Task: estimate the HSE06 result for the Ru-Cu-Pt-Al compound Ru2Cu7PtAl4 in Amm2 (remark: doubtful: it includes the strain energy of another functional's geometry).
Answer: RuCu4Al2–RuPt4Al2 mixing energy (I4mm endmembers as reference) -64.72 meV/atom